Calculated properties

ZrTi2Co6P6 (space group Fmmm, no. 69) was studied in SevenNet-0 (machine-learned potential), where its E_form equals -0.85 eV atom⁻¹.

Te5S (space group P1, no. 1) was studied in rVV10, where its E_form equals 0.00 eV atom⁻¹.

V3WIr4 (space group Imm2, no. 44) was studied in BEEF-vdW, where its E_form equals -0.42 eV atom⁻¹.

PtAg4Cu3 (space group Pmmm, no. 47) was studied in SevenNet-0 (machine-learned potential), where its E_form equals 0.07 eV atom⁻¹.

Within r2SCAN+SOC, BaPt4Si4 (space group I4/m, no. 87) (remark: doubtful: it includes the strain energy of another functional's geometry) is found to have an E_form of -0.85 eV atom⁻¹.

RuSb (space group Pnma) was studied in OFR2 (remark: doubtful: it includes the strain energy of another functional's geometry), where its E_form equals -0.12 eV atom⁻¹.

Ca3SnPb2Hg3O6Cl6 (space group Cm) was studied in PBEsol, where its E_form equals -1.58 eV atom⁻¹.

LiCu2TaSeS3 (space group Cm) was studied in HSE06, where its E_form equals -0.91 eV atom⁻¹.

Within MACE-MPA-0 (machine-learned potential), ordered Zn0.5Cd0.5SnSb2 (space group I-4, no. 82) is found to have an E_form of -0.04 eV atom⁻¹.

CsLiCdO2 (space group C2/m, no. 12) was studied in r²SCAN, where its E_form equals -1.47 eV atom⁻¹.

Ti4TaRu5 (space group P4/mmm, no. 123) was studied in GAM (remark: doubtful: it includes the strain energy of another functional's geometry), where its E_form equals -0.63 eV atom⁻¹.

Within PBEsol, Hf6In5Sb (space group Cmmm, no. 65) is found to have an E_form of -0.23 eV atom⁻¹.

Within r²SCAN, an isolated sheet of HfPt3S8 (space group C2/m, no. 12) (thickness 1 layer) (remark: doubtful: it includes the strain energy of another functional's geometry) is found to have an E_form of -0.73 eV atom⁻¹.

Within SOGGA, ZrTiVN4 (space group Cmc21) (remark: doubtful: it includes the strain energy of another functional's geometry) is found to have an E_form of -1.47 eV atom⁻¹.

Nb2O2F3 (space group C2/c, no. 15) was studied in PBEsol, where its E_form equals -2.79 eV atom⁻¹.

SrRhCoSi2 (space group I-4m2, no. 119) was studied in PET-OMat-S (machine-learned potential), where its E_form equals -0.70 eV atom⁻¹.